First-principles data

Crystal  Space group  System  Theory  Remark  Mean electron effective mass [m_e]
CsRb$_3$Na$_2$Li$_2$Te$_4$  Fmm2  -  HSE06  -  0.24
C$_{10}$H$_{12}$O$_8$  P$\bar{1}$  pressurized to 4.5 GPa  MGGAC  doubtful  3.83
AlB$_4$N$_5$  I$\bar{4}$m2  (100) biaxial strain, ε = -1%  LAK  -  0.51
La$_2$Zr$_2$O$_7$  P2$_1$  -  PBEsol  -  2.14
C$_{14}$H$_{18}$Ag$_2$Cl$_4$N$_2$  C2/m  (001) biaxial strain, ε = +3%  rVV10  -  0.92
Ag$_3$HfF$_7$  Cm  [100] axis strained uniaxially by -1.2%  r²SCAN  -  0.66
MgZn$_3$STe$_3$  Amm2  [100] axis strained uniaxially by +2%  HSE06  -  0.16
2H-BaNiO3  P63/mmc  +2% biaxial strain in the (0001) plane  HSE06  doubtful  1.48
CuAlTe2  I-42d  +1.5% biaxial strain in the (001) plane  HSE06  -  0.14
C$_{10}$H$_{10}$I$_2$CdN$_6$O$_2$  P$\bar{1}$  -  rVV10  doubtful  4.31
CsHgTlCl$_6$  P312  -  mBJ  -  2.42
Al$_8$PAs$_3$Sb$_4$  C2  [010] axis strained uniaxially by +0.75%  r²SCAN  -  0.34
AgCNSe  Pnnm  -1.2% biaxial strain in the (010) plane  r²SCAN  -  0.56
Cd$_2$Zn$_2$Se$_3$Te  C2  (001) biaxial strain, ε = -1%  HSE06  -  0.12
Cs$_2$SnF$_2$Br$_4$  C2/m  -  r²SCAN  -  0.68
C$_5$H$_8$Te$_3$  C2/c  pressurized to 6 GPa  LDA  -  0.26